{"formula": "MgHgO2", "sg": "C2/c", "xc": "DFT-r2SCAN", "gap slope with pressure [meV/GPa]": 19.1, "calculated gap slope with log volume [eV]": -1.86, "calculated least direct gap slope with log volume [eV]": -3.28, "hydrostatic bulk modulus [GPa]": 97.6}
{"formula": "K2FeC4O4", "sg": "Fddd", "xc": "DFT-r2SCAN", "gap slope with pressure [meV/GPa]": -30.4, "calculated gap slope with log volume [eV]": 0.67, "calculated least direct gap slope with log volume [eV]": 0.71, "hydrostatic bulk modulus [GPa]": 22.1}
{"formula": "TlGdTe2", "sg": "R-3m", "xc": "r²SCAN+rVV10", "gap slope with pressure [meV/GPa]": -130, "calculated gap slope with log volume [eV]": 4.59, "calculated least direct gap slope with log volume [eV]": 4.96, "log moment slope with log volume": 0.00, "hydrostatic bulk modulus [GPa]": 35.3}
{"formula": "NaSb5O8", "sg": "P-1", "xc": "DFT-r2SCAN", "gap slope with pressure [meV/GPa]": -5.0, "calculated gap slope with log volume [eV]": 0.10, "calculated least direct gap slope with log volume [eV]": 0.11, "hydrostatic bulk modulus [GPa]": 19.4}